{"compound": "2H-silicon carbide", "system": "W on the Si site, on 1 of 36 sublattice sites", "method": "PBEsol", "net spin moment of the cell [μB]": 2, "largest spin moment on one atom [μB]": 0.769}
{"compound": "trigonal In2Al4N5As", "space_group": "P3m1", "system": "Pb on the In site (site 2 of 2), on 1 of 8 sublattice sites", "method": "LDA", "remark": "doubtful", "net spin moment of the cell [μB]": 0.000, "largest spin moment on one atom [μB]": 0.000}
{"compound": "monoclinic magnesium gallium aluminum oxide (MgGaAlO4)", "space_group": "Cm", "system": "neutral missing Al atom (6-fold site), 28 atoms per supercell", "method": "r2SCAN", "net spin moment of the cell [μB]": 3, "largest spin moment on one atom [μB]": 0.701}
{"compound": "triclinic magnesium vanadium iodide (Mg2VI6)", "space_group": "P-1", "system": "Br on the I site (next to 3 Mg), on 1 of 24 sublattice sites", "method": "LDA", "net spin moment of the cell [μB]": 12, "largest spin moment on one atom [μB]": 2.789}
{"compound": "tetragonal silver cadmium aluminum telluride (AgCd2AlTe4)", "space_group": "I-42m", "system": "Bi on the Te site, on 1 of 16 sublattice sites", "method": "r2SCAN", "net spin moment of the cell [μB]": 1, "largest spin moment on one atom [μB]": 0.241}
{"compound": "monoclinic RbTaSBr4", "space_group": "C2", "system": "neutral missing Br atom (2-fold site), 28 atoms per supercell", "method": "LDA", "remark": "doubtful: the moment doesn't fit the electron count, so bands are partly filled on this k-mesh", "net spin moment of the cell [μB]": 0.849, "largest spin moment on one atom [μB]": 0.470}
{"compound": "trigonal Sn4PtS8Se2", "space_group": "P3m1", "system": "Sb on the Sn site (site 2 of 4), doped with 8.33% antimony", "method": "HSE06+D3(BJ)", "remark": "doubtful", "net spin moment of the cell [μB]": 0.500, "largest spin moment on one atom [μB]": 0.089}
{"compound": "trigonal ordered Mg0.5Zn0.5S0.625Te0.375", "space_group": "P3m1", "system": "P on the S site (site 3 of 5), on 1 of 15 sublattice sites", "method": "r2SCAN+D4", "remark": "doubtful", "net spin moment of the cell [μB]": 0.250, "largest spin moment on one atom [μB]": 0.041}
{"compound": "triclinic potassium chromium oxide (KCr3O8)", "space_group": "P-1", "system": "neutral missing O atom (site 2 of 3), 36 atoms per supercell", "method": "optB88-vdW", "net spin moment of the cell [μB]": 11, "largest spin moment on one atom [μB]": 2.566}
{"compound": "ceria (cerium dioxide)", "system": "C on the O site, doped with 6.25% carbon", "method": "r2SCAN", "net spin moment of the cell [μB]": 2, "largest spin moment on one atom [μB]": 1.259}
{"compound": "orthorhombic ruthenium silver copper oxide (RuAgCuO4)", "space_group": "Imma", "system": "neutral Ag antisite on the Ru site, 28 atoms per supercell", "method": "HSE06", "remark": "doubtful", "net spin moment of the cell [μB]": 3, "largest spin moment on one atom [μB]": 2.029}
{"compound": "rhombohedral Al6C3N2", "space_group": "R-3m", "system": "W on the Al site (next to 1 N), on 1 of 24 sublattice sites", "method": "r2SCAN+rVV10", "remark": "doubtful", "net spin moment of the cell [μB]": 0.232, "largest spin moment on one atom [μB]": 0.051}
{"compound": "tetragonal potassium thallium iron oxide (K2TlFeO4)", "space_group": "I-4", "system": "Ti on the Fe site, on 1 of 4 sublattice sites", "method": "r2SCAN", "remark": "not the ground state; doubtful: the moment doesn't fit the electron count, so bands are partly filled on this k-mesh", "net spin moment of the cell [μB]": 14.41, "largest spin moment on one atom [μB]": 3.915}
{"compound": "strontium calcium iodide (Sr2CaI6)", "system": "Te on the I site (next to 2 Ca and 1 Sr) in a sheet, on 1 of 18 sublattice sites", "method": "r2SCAN", "net spin moment of the cell [μB]": 1, "largest spin moment on one atom [μB]": 0.594}
{"compound": "orthorhombic tantala", "space_group": "Pmmn", "system": "As on the O site (site 1 of 3), doped with 2.5% arsenic", "method": "r2SCAN+D3(BJ)-ATM", "net spin moment of the cell [μB]": 1, "largest spin moment on one atom [μB]": 0.454}
{"compound": "HP2-SiS2", "space_group": "P21/c", "system": "Ir substituting for Si (site 1 of 3), 1 in 12", "method": "OFR2", "net spin moment of the cell [μB]": 1, "largest spin moment on one atom [μB]": 0.430}